Relaxed structures from a DFT study of B on C's site next to Be on Si's site in SiC (P63mc)

They can include metastable forms and reference structures, such as a clean host or a free molecule. Learned potentials proposed many of the starting structures, and made any amorphous part.

A periodic cell (BBeC199Si199, charge -3), relaxed in HSE06:
400
Lattice="15.3638 0 0 -7.6819 13.3055 0 0 0 20.1123" pbc="T T T"
Si 0 0.015 0.043
Si 3.057 0.009 0.014
Si 6.142 0.004 0.004
Si 9.222 0.004 0.004
Si 12.307 0.009 0.014
Si 4.599 2.662 0.008
Si 7.682 2.663 0.003
Si 10.764 2.662 0.008
Si 0 5.308 0.011
Si 3.071 5.314 0.008
Si 6.144 5.322 0.002
Si 9.22 5.322 0.002
Si 12.292 5.314 0.008
Si -1.537 7.979 0.004
Si 1.537 7.979 0.004
Si 4.611 7.984 0.004
Si 7.682 7.988 0.003
Si 10.752 7.984 0.004
Si -3.08 10.648 0.005
Si 0 10.646 0.003
Si 3.079 10.648 0.005
Si 6.157 10.655 0.013
Si 9.207 10.655 0.013
Si -1.528 2.649 0.055
Si 1.527 2.649 0.055
B 0 0.049 1.918
C 3.105 -0.001 1.888
C 6.154 -0.001 1.887
C 9.209 -0.001 1.887
C 12.259 -0.001 1.888
C 1.566 2.695 1.885
C 4.614 2.658 1.89
C 7.682 2.661 1.887
C 10.749 2.658 1.89
C 13.797 2.695 1.885
C -3.076 5.337 1.889
C 0 5.325 1.888
C 3.076 5.337 1.889
C 6.145 5.323 1.887
C 9.218 5.323 1.887
C -4.603 7.978 1.888
C -1.535 7.985 1.888
C 1.535 7.985 1.888
C 4.603 7.978 1.888
C 7.682 7.983 1.888
C -6.124 10.618 1.89
C -3.068 10.643 1.889
C 0 10.644 1.888
C 3.068 10.643 1.889
C 6.124 10.617 1.89
Be 0 1.849 2.538
Si 3.025 1.783 2.502
Si 6.14 1.776 2.511
Si 9.224 1.776 2.511
Si 12.338 1.783 2.502
Si -1.535 4.399 2.502
Si 1.535 4.399 2.502
Si 4.6 4.431 2.508
Si 7.682 4.435 2.51
Si 10.763 4.431 2.508
Si -3.073 7.092 2.512
Si 0 7.084 2.512
Si 3.073 7.091 2.512
Si 6.144 7.098 2.511
Si 9.219 7.098 2.511
Si -4.612 9.754 2.511
Si -1.538 9.757 2.513
Si 1.537 9.757 2.513
Si 4.611 9.754 2.511
Si 7.682 9.775 2.508
Si -6.161 12.438 2.509
Si -3.075 12.427 2.511
Si 0 12.421 2.513
Si 3.074 12.427 2.511
Si 6.16 12.438 2.509
C 0 1.796 4.449
C 3.07 1.774 4.408
C 6.145 1.775 4.408
C 9.218 1.775 4.408
C 12.294 1.774 4.408
C -1.539 4.44 4.406
C 1.539 4.44 4.406
C 4.609 4.435 4.406
C 7.682 4.436 4.406
C 10.755 4.435 4.406
C -3.073 7.097 4.409
C 0 7.097 4.407
C 3.073 7.097 4.409
C 6.145 7.097 4.407
C 9.218 7.097 4.407
C -4.606 9.753 4.409
C -1.536 9.757 4.408
C 1.535 9.757 4.408
C 4.606 9.753 4.409
C 7.682 9.76 4.409
C -6.126 12.408 4.428
C -3.068 12.418 4.408
C 0 12.419 4.409
C 3.067 12.418 4.408
C 6.126 12.408 4.428
Si 0 0.038 4.962
Si 3.064 0.002 5.019
Si 6.142 0.001 5.023
Si 9.221 0 5.023
Si 12.299 0.002 5.019
Si -1.501 2.647 5.004
Si 1.501 2.647 5.004
Si 4.595 2.656 5.017
Si 7.682 2.659 5.021
Si 10.769 2.656 5.017
Si -3.064 5.316 5.019
Si 0 5.31 5.013
Si 3.064 5.316 5.019
Si 6.142 5.321 5.021
Si 9.222 5.321 5.021
Si -4.607 7.985 5.023
Si -1.536 7.981 5.022
Si 1.535 7.981 5.022
Si 4.607 7.985 5.023
Si 7.682 7.991 5.02
Si -3.075 10.647 5.021
Si 0 10.645 5.023
Si 3.075 10.647 5.021
Si -6.144 10.657 5.023
Si 6.143 10.657 5.024
C 3.077 0.002 6.919
C 6.146 0.001 6.916
C 9.217 0.001 6.915
C 12.287 0.002 6.919
C 1.546 2.667 6.922
C 4.611 2.663 6.914
C 7.682 2.662 6.914
C 10.752 2.663 6.914
C 13.817 2.667 6.922
C 0 5.322 6.913
C 3.075 5.323 6.915
C 6.146 5.323 6.914
C 9.218 5.323 6.914
C 12.289 5.323 6.915
C -4.61 7.982 6.916
C -1.537 7.983 6.914
C 1.536 7.983 6.914
C 4.61 7.982 6.916
C 7.682 7.982 6.914
C -3.073 10.645 6.915
C 0 10.645 6.915
C 3.072 10.645 6.915
C 6.145 10.639 6.92
C 9.218 10.639 6.92
C 7.682 13.3 6.906
Si 1.528 0.889 7.526
Si 4.605 0.889 7.538
Si 7.682 0.888 7.538
Si 10.758 0.889 7.538
Si 13.835 0.889 7.526
Si 0 3.54 7.53
Si 3.069 3.545 7.539
Si 6.143 3.547 7.537
Si 9.22 3.547 7.537
Si 12.294 3.545 7.539
Si -1.535 6.205 7.536
Si 1.535 6.205 7.536
Si 4.607 6.208 7.538
Si 7.682 6.21 7.537
Si 10.756 6.208 7.538
Si -3.074 8.871 7.538
Si 0 8.869 7.538
Si 3.073 8.871 7.537
Si 6.146 8.872 7.54
Si 9.217 8.872 7.54
Si -4.613 11.535 7.536
Si -1.538 11.533 7.538
Si 1.538 11.533 7.538
Si 4.613 11.535 7.536
Si 7.682 11.541 7.532
C 1.536 0.887 9.433
C 4.611 0.889 9.436
C 7.682 0.888 9.435
C 10.753 0.889 9.436
C 13.827 0.887 9.433
C 0 3.55 9.434
C 6.146 3.549 9.434
C 9.217 3.549 9.434
C 3.076 3.551 9.438
C 12.287 3.551 9.438
C -1.537 6.21 9.434
C 1.537 6.21 9.434
C 4.61 6.21 9.435
C 7.682 6.209 9.434
C 10.754 6.21 9.435
C -3.073 8.87 9.434
C 0 8.871 9.434
C 3.073 8.87 9.434
C 6.145 8.869 9.436
C 9.218 8.869 9.436
C -4.609 11.531 9.435
C -1.536 11.532 9.434
C 1.536 11.532 9.434
C 4.608 11.531 9.435
C 7.682 11.53 9.435
Si 0 0.001 10.048
Si 3.07 0.002 10.05
Si 12.293 0.002 10.05
Si -1.537 2.661 10.048
Si 1.536 2.661 10.048
Si 6.145 0.002 10.053
Si 9.219 0.002 10.053
Si 4.609 2.663 10.054
Si 7.682 2.662 10.053
Si 10.754 2.663 10.054
Si -3.074 5.322 10.053
Si 0 5.32 10.051
Si 3.073 5.322 10.053
Si 6.145 5.322 10.053
Si 9.218 5.322 10.053
Si -4.61 7.983 10.053
Si -1.537 7.982 10.052
Si 1.537 7.982 10.052
Si 4.61 7.983 10.053
Si 7.682 7.983 10.054
Si -6.147 10.645 10.051
Si -3.074 10.645 10.052
Si 0 10.645 10.053
Si 3.074 10.645 10.052
Si 6.147 10.645 10.051
C 0 0 11.938
C 3.073 0.001 11.939
C 6.146 0 11.941
C 9.217 0 11.941
C 12.29 0.001 11.939
C -1.537 2.662 11.939
C 1.537 2.662 11.939
C 4.61 2.662 11.942
C 7.682 2.662 11.941
C 10.753 2.662 11.942
C -3.073 5.324 11.941
C 0 5.324 11.94
C 3.073 5.324 11.941
C 6.145 5.323 11.941
C 9.218 5.323 11.941
C -4.609 7.983 11.941
C -1.536 7.984 11.941
C 1.536 7.984 11.941
C 4.608 7.983 11.941
C 7.682 7.983 11.942
C -6.145 10.644 11.94
C -3.072 10.645 11.94
C 0 10.645 11.941
C 3.072 10.645 11.94
C 6.145 10.644 11.94
Si 0 1.774 12.568
Si 3.072 1.775 12.57
Si 6.145 1.774 12.571
Si 9.218 1.774 12.571
Si 12.292 1.775 12.57
Si -1.536 4.435 12.569
Si 1.536 4.435 12.57
Si 4.608 4.436 12.571
Si 7.682 4.436 12.571
Si 10.755 4.436 12.571
Si -3.073 7.097 12.571
Si 0 7.096 12.571
Si 3.072 7.097 12.571
Si 6.145 7.097 12.571
Si 9.218 7.097 12.571
Si -4.609 9.758 12.57
Si -1.537 9.758 12.571
Si 1.536 9.758 12.571
Si 4.609 9.758 12.57
Si 7.682 9.759 12.57
Si -6.147 12.42 12.569
Si -3.074 12.419 12.57
Si 0 12.419 12.571
Si 3.073 12.419 12.57
Si 6.146 12.42 12.569
C 0 1.775 14.457
C 3.073 1.775 14.459
C 6.146 1.774 14.461
C 9.218 1.774 14.461
C 12.291 1.775 14.459
C -1.536 4.437 14.458
C 1.536 4.437 14.459
C 4.609 4.436 14.461
C 7.682 4.436 14.462
C 10.754 4.436 14.461
C -3.073 7.097 14.461
C 0 7.097 14.462
C 3.072 7.097 14.461
C 6.145 7.097 14.462
C 9.218 7.097 14.462
C -4.608 9.757 14.459
C -1.536 9.758 14.462
C 1.536 9.758 14.462
C 4.607 9.757 14.459
C 7.682 9.758 14.459
C -6.145 12.419 14.457
C -3.072 12.418 14.459
C 0 12.419 14.462
C 3.071 12.418 14.459
C 6.145 12.419 14.457
Si 0 0.002 15.089
Si 3.072 0 15.086
Si 6.145 0 15.087
Si 9.219 0 15.087
Si 12.291 0 15.086
Si -1.535 2.662 15.087
Si 1.534 2.662 15.087
Si 4.607 2.661 15.087
Si 7.682 2.661 15.087
Si 10.756 2.661 15.087
Si -3.072 5.322 15.087
Si 0 5.321 15.089
Si 3.071 5.322 15.087
Si 6.145 5.323 15.087
Si 9.219 5.323 15.087
Si -4.609 7.985 15.087
Si -1.536 7.983 15.088
Si 1.536 7.983 15.088
Si 4.608 7.985 15.087
Si 7.682 7.986 15.087
Si -6.144 10.646 15.085
Si -3.073 10.645 15.087
Si 0 10.645 15.087
Si 3.073 10.645 15.087
Si 6.144 10.646 15.085
C 0 0.001 16.962
C 3.075 -0.001 16.961
C 6.145 0 16.969
C 9.218 0 16.969
C 12.289 -0.001 16.961
C -1.536 2.665 16.96
C 1.536 2.665 16.961
C 4.609 2.661 16.966
C 7.682 2.662 16.969
C 10.754 2.661 16.966
C -3.073 5.323 16.967
C 0 5.322 16.97
C 3.072 5.323 16.967
C 6.145 5.323 16.969
C 9.218 5.323 16.969
C -4.609 7.984 16.969
C -1.537 7.984 16.97
C 1.536 7.984 16.97
C 4.609 7.984 16.969
C 7.682 7.985 16.968
C -6.142 10.644 16.96
C -3.073 10.645 16.969
C 0 10.645 16.97
C 3.072 10.645 16.969
C 6.142 10.644 16.96
Si 1.537 0.892 17.608
Si 4.605 0.887 17.606
Si 7.682 0.887 17.603
Si 10.758 0.887 17.606
Si 13.826 0.892 17.608
Si 0 3.542 17.616
Si 3.069 3.547 17.609
Si 6.143 3.547 17.604
Si 9.221 3.547 17.604
Si 12.295 3.547 17.609
Si -1.536 6.207 17.606
Si 1.535 6.206 17.606
Si 4.607 6.209 17.604
Si 7.682 6.211 17.603
Si 10.756 6.209 17.604
Si -3.074 8.871 17.604
Si 0 8.87 17.604
Si 3.073 8.871 17.604
Si 6.145 8.875 17.605
Si 9.218 8.875 17.605
Si -4.613 11.535 17.605
Si -1.538 11.533 17.604
Si 1.538 11.533 17.604
Si 4.613 11.535 17.605
Si 7.682 11.531 17.603
C 1.548 0.896 19.466
C 4.611 0.887 19.489
C 7.682 0.887 19.49
C 10.753 0.887 19.489
C 13.815 0.896 19.466
C 0 3.545 19.493
C 6.145 3.548 19.49
C 9.218 3.548 19.49
C 3.073 3.55 19.484
C 12.291 3.55 19.484
C -1.536 6.209 19.491
C 1.536 6.209 19.491
C 4.609 6.21 19.49
C 7.682 6.21 19.49
C 10.755 6.21 19.49
C -3.072 8.871 19.492
C 0 8.871 19.492
C 3.072 8.871 19.492
C 6.143 8.87 19.49
C 9.22 8.87 19.49
C -4.61 11.533 19.491
C -1.537 11.532 19.491
C 1.536 11.532 19.492
C 4.61 11.533 19.49
C 7.682 11.519 19.462

A periodic cell (BBeC199Si199, charge -1), relaxed in DD-r2SCAN (15.1% exact exchange):
400
Lattice="15.3472 0 0 -7.6736 13.291 0 0 0 20.0951" pbc="T T T"
Si 3.067 0.007 0.004
Si 6.139 0.003 0.001
Si 9.207 0.003 0.001
Si 12.279 0.007 0.004
Si -1.529 2.658 0.028
Si 1.528 2.658 0.028
Si 4.6 2.661 0.004
Si 7.673 2.661 0.001
Si 10.746 2.661 0.004
Si -0.001 5.309 0.002
Si 3.069 5.312 0
Si 6.138 5.318 0.001
Si 9.208 5.318 0.001
Si 12.277 5.312 0
Si -4.604 7.975 0
Si -1.535 7.972 0.001
Si 1.534 7.972 0.001
Si 4.603 7.975 0
Si 7.673 7.98 0.002
Si -6.139 10.642 0.002
Si -3.07 10.635 0.003
Si -0.001 10.633 0.002
Si 3.069 10.635 0.003
Si 6.138 10.642 0.002
B 7.673 13.081 1.809
C 3.118 0.005 1.888
C 6.151 0 1.884
C 9.195 0 1.884
C 12.228 0.005 1.888
C 1.54 2.645 1.881
C 13.806 2.645 1.881
C 4.609 2.657 1.886
C 7.673 2.66 1.885
C 10.737 2.657 1.886
C -0.001 5.309 1.883
C 3.071 5.316 1.883
C 6.139 5.319 1.884
C 9.207 5.319 1.884
C 12.275 5.316 1.883
C -4.601 7.969 1.884
C -1.533 7.971 1.885
C 1.532 7.971 1.885
C 4.6 7.969 1.884
C 7.673 7.98 1.887
C -6.127 10.619 1.887
C -3.063 10.632 1.887
C -0.001 10.631 1.885
C 3.062 10.632 1.887
C 6.126 10.619 1.887
Si 3.048 1.781 2.513
Si 6.138 1.774 2.512
Si 9.208 1.774 2.512
Si 12.298 1.781 2.513
Si -1.536 4.401 2.503
Si 1.535 4.401 2.503
Si 4.603 4.426 2.51
Si 7.673 4.431 2.511
Si 10.743 4.426 2.51
Si -3.066 7.081 2.513
Si -0.001 7.075 2.511
Si 3.065 7.081 2.513
Si 6.138 7.09 2.513
Si 9.208 7.09 2.513
Si -4.594 9.738 2.516
Si -1.533 9.741 2.513
Si 1.532 9.741 2.513
Si 4.593 9.738 2.516
Si 7.673 9.756 2.52
Si -3.048 12.409 2.514
Si -0.001 12.405 2.513
Si 3.047 12.409 2.514
Be -0.001 2.141 2.646
Si -6.05 12.401 2.565
Si 6.048 12.401 2.565
C -0.001 1.771 4.403
C 3.073 1.768 4.408
C 6.14 1.771 4.404
C 9.206 1.771 4.404
C 12.273 1.768 4.408
C -1.537 4.423 4.4
C 1.535 4.423 4.4
C 4.605 4.429 4.403
C 7.673 4.43 4.403
C 10.741 4.429 4.403
C -3.069 7.084 4.404
C -0.001 7.082 4.402
C 3.068 7.084 4.404
C 6.138 7.089 4.404
C 9.208 7.089 4.404
C -4.601 9.742 4.406
C -1.534 9.742 4.404
C 1.532 9.742 4.404
C 4.6 9.742 4.406
C 7.673 9.752 4.41
C -6.113 12.396 4.441
C -3.061 12.402 4.407
C -0.001 12.402 4.405
C 3.06 12.402 4.407
C 6.112 12.396 4.441
Si -0.001 0.021 4.993
Si 3.08 0.003 5.038
Si 6.141 0 5.025
Si 9.205 0 5.025
Si 12.266 0.003 5.038
Si -1.518 2.636 5.01
Si 1.517 2.636 5.01
Si 4.6 2.655 5.021
Si 7.673 2.657 5.022
Si 10.746 2.655 5.021
Si -3.065 5.307 5.019
Si -0.001 5.304 5.016
Si 3.064 5.307 5.019
Si 6.137 5.315 5.022
Si 9.209 5.315 5.022
Si -4.602 7.971 5.024
Si -1.534 7.969 5.022
Si 1.532 7.969 5.022
Si 4.601 7.971 5.024
Si 7.673 7.977 5.024
Si -6.133 10.632 5.035
Si -3.067 10.631 5.024
Si -0.001 10.63 5.023
Si 3.066 10.631 5.024
Si 6.132 10.632 5.035
C 3.076 0.001 6.92
C 6.14 0 6.911
C 9.206 0 6.911
C 12.27 0.001 6.92
C 1.538 2.657 6.911
C 4.606 2.658 6.91
C 7.673 2.658 6.909
C 10.74 2.658 6.91
C 13.808 2.657 6.911
C -0.001 5.313 6.906
C 3.069 5.314 6.907
C 6.139 5.316 6.908
C 9.208 5.316 6.908
C 12.277 5.314 6.907
C -4.604 7.972 6.91
C -1.535 7.972 6.908
C 1.534 7.972 6.908
C 4.603 7.972 6.91
C 7.673 7.973 6.91
C -3.069 10.631 6.91
C -0.001 10.631 6.909
C 3.068 10.631 6.91
C 6.137 10.627 6.918
C 9.209 10.627 6.918
C 7.673 13.286 6.902
Si 1.531 0.885 7.532
Si 4.606 0.888 7.54
Si 7.673 0.886 7.537
Si 10.741 0.888 7.54
Si 13.815 0.885 7.532
Si -0.001 3.537 7.53
Si 3.067 3.541 7.534
Si 6.138 3.544 7.535
Si 9.208 3.544 7.535
Si 12.279 3.541 7.534
Si -1.534 6.198 7.533
Si 1.533 6.198 7.533
Si 4.602 6.2 7.534
Si 7.673 6.201 7.535
Si 10.744 6.2 7.534
Si -3.069 8.858 7.535
Si -0.001 8.858 7.535
Si 3.068 8.858 7.535
Si 6.138 8.858 7.539
Si 9.208 8.858 7.539
Si -4.604 11.519 7.539
Si -1.535 11.518 7.536
Si 1.534 11.518 7.536
Si 4.603 11.519 7.539
Si 7.673 11.522 7.534
C 1.534 0.885 9.427
C 4.606 0.887 9.431
C 7.673 0.887 9.428
C 10.74 0.887 9.431
C 13.812 0.885 9.427
C -0.001 3.544 9.425
C 3.07 3.544 9.427
C 6.139 3.545 9.427
C 9.207 3.545 9.427
C 12.276 3.544 9.427
C -1.535 6.201 9.425
C 1.534 6.201 9.425
C 4.604 6.202 9.426
C 7.673 6.202 9.427
C 10.742 6.202 9.426
C -3.07 8.86 9.427
C -0.001 8.86 9.427
C 3.069 8.86 9.427
C 6.138 8.858 9.43
C 9.208 8.858 9.43
C -4.604 11.518 9.43
C -1.535 11.519 9.428
C 1.534 11.519 9.428
C 4.603 11.518 9.43
C 7.673 11.517 9.428
Si -0.001 0 10.045
Si 3.069 0.001 10.046
Si 6.139 0 10.048
Si 9.207 0 10.048
Si 12.278 0.001 10.046
Si -1.535 2.658 10.044
Si 1.534 2.658 10.044
Si 4.604 2.659 10.048
Si 7.673 2.659 10.047
Si 10.742 2.659 10.048
Si -3.07 5.315 10.046
Si -0.001 5.314 10.044
Si 3.069 5.315 10.046
Si 6.138 5.316 10.047
Si 9.208 5.316 10.047
Si -4.604 7.973 10.047
Si -1.535 7.973 10.046
Si 1.534 7.973 10.046
Si 4.603 7.973 10.047
Si 7.673 7.973 10.048
Si -6.14 10.632 10.047
Si -3.07 10.632 10.047
Si -0.001 10.632 10.047
Si 3.069 10.632 10.047
Si 6.139 10.632 10.047
C -0.001 0 11.93
C 3.07 0 11.931
C 6.139 0 11.932
C 9.207 0 11.932
C 12.276 0 11.931
C -1.536 2.659 11.929
C 1.535 2.659 11.929
C 4.605 2.659 11.932
C 7.673 2.659 11.932
C 10.742 2.659 11.932
C -3.07 5.318 11.93
C -0.001 5.318 11.929
C 3.069 5.318 11.93
C 6.138 5.317 11.932
C 9.208 5.317 11.932
C -4.604 7.975 11.932
C -1.535 7.975 11.931
C 1.534 7.975 11.931
C 4.603 7.975 11.932
C 7.673 7.975 11.933
C -6.139 10.633 11.931
C -3.069 10.632 11.931
C -0.001 10.633 11.932
C 3.068 10.632 11.931
C 6.138 10.633 11.931
Si -0.001 1.773 12.556
Si 3.069 1.773 12.558
Si 6.138 1.773 12.56
Si 9.208 1.773 12.56
Si 12.277 1.773 12.558
Si -1.535 4.432 12.557
Si 1.534 4.432 12.557
Si 4.603 4.431 12.56
Si 7.673 4.431 12.56
Si 10.743 4.431 12.56
Si -3.07 7.089 12.56
Si -0.001 7.089 12.559
Si 3.069 7.089 12.56
Si 6.138 7.089 12.561
Si 9.208 7.089 12.561
Si -4.604 9.747 12.559
Si -1.535 9.747 12.56
Si 1.534 9.747 12.56
Si 4.603 9.747 12.559
Si 7.673 9.747 12.559
Si -6.139 12.406 12.558
Si -3.069 12.405 12.559
Si -0.001 12.405 12.561
Si 3.068 12.405 12.559
Si 6.138 12.406 12.558
C -0.001 1.775 14.444
C 3.07 1.774 14.446
C 6.139 1.773 14.45
C 9.207 1.773 14.45
C 12.277 1.774 14.446
C -1.535 4.435 14.445
C 1.534 4.435 14.445
C 4.604 4.432 14.45
C 10.742 4.432 14.45
C -3.07 7.09 14.449
C -0.001 7.09 14.449
C 3.069 7.09 14.449
C -4.603 9.748 14.448
C 4.602 9.748 14.448
C 7.673 9.748 14.449
C -6.139 12.406 14.446
C -3.068 12.405 14.447
C 3.067 12.405 14.447
C 6.138 12.406 14.446
C 7.673 4.432 14.45
C 6.138 7.09 14.45
C 9.208 7.09 14.45
C -1.535 9.748 14.45
C 1.534 9.748 14.45
C -0.001 12.405 14.45
Si -0.001 0.003 15.067
Si 3.071 0.001 15.066
Si 6.139 0.001 15.072
Si 9.208 0.001 15.072
Si 12.275 0.001 15.066
Si -1.535 2.663 15.066
Si 1.534 2.663 15.066
Si 4.603 2.659 15.071
Si 7.673 2.659 15.072
Si 10.743 2.659 15.071
Si -3.07 5.318 15.071
Si -0.001 5.318 15.071
Si 3.068 5.318 15.071
Si 6.138 5.318 15.072
Si 9.208 5.318 15.072
Si -4.604 7.976 15.072
Si -1.535 7.976 15.072
Si 1.534 7.976 15.072
Si 4.603 7.976 15.072
Si 7.673 7.977 15.072
Si -6.138 10.635 15.068
Si -3.069 10.634 15.071
Si -0.001 10.634 15.072
Si 3.068 10.634 15.071
Si 6.137 10.635 15.068
C -0.001 0.006 16.947
C 3.074 0.001 16.944
C 12.272 0.001 16.944
C -1.536 2.667 16.942
C 1.535 2.667 16.942
C -6.136 10.635 16.948
C 6.135 10.635 16.948
C 6.139 0.001 16.954
C 9.207 0.001 16.954
C 4.604 2.66 16.953
C 7.673 2.66 16.955
C 10.742 2.66 16.953
C -3.07 5.319 16.953
C -0.001 5.318 16.953
C 3.069 5.319 16.953
C 6.139 5.319 16.955
C 9.207 5.319 16.955
C -4.605 7.977 16.955
C -1.535 7.976 16.955
C 1.534 7.976 16.955
C 4.604 7.977 16.955
C 7.673 7.978 16.955
C -3.07 10.635 16.955
C -0.001 10.634 16.956
C 3.068 10.635 16.955
Si 1.545 0.898 17.567
Si 4.604 0.889 17.585
Si 7.673 0.888 17.584
Si 10.742 0.889 17.585
Si 13.802 0.898 17.567
Si -0.001 3.544 17.587
Si 3.068 3.546 17.586
Si 6.138 3.546 17.586
Si 9.208 3.546 17.586
Si 12.278 3.546 17.586
Si -1.535 6.203 17.586
Si 1.534 6.203 17.586
Si 4.603 6.204 17.585
Si 7.673 6.205 17.586
Si 10.743 6.204 17.585
Si -3.07 8.863 17.585
Si -0.001 8.861 17.586
Si 3.069 8.863 17.586
Si 6.138 8.864 17.585
Si 9.208 8.864 17.585
Si -4.605 11.524 17.583
Si -1.535 11.521 17.585
Si 1.534 11.521 17.585
Si 4.603 11.524 17.583
Si 7.673 11.519 17.568
C 1.555 0.904 19.436
C 13.791 0.904 19.436
C 4.606 0.888 19.473
C 7.673 0.889 19.472
C 10.74 0.888 19.473
C -0.001 3.544 19.47
C 3.069 3.546 19.469
C 6.139 3.547 19.474
C 9.207 3.547 19.474
C 12.277 3.546 19.469
C -1.535 6.203 19.473
C 1.534 6.203 19.474
C 4.604 6.205 19.473
C 7.673 6.207 19.475
C 10.742 6.205 19.473
C -3.069 8.862 19.475
C -0.001 8.861 19.475
C 3.068 8.862 19.475
C 6.137 8.865 19.475
C 9.209 8.865 19.475
C -4.604 11.523 19.474
C -1.534 11.52 19.475
C 1.533 11.52 19.475
C 4.603 11.523 19.474
C 7.673 11.51 19.451
Si -0.001 0.037 20.003
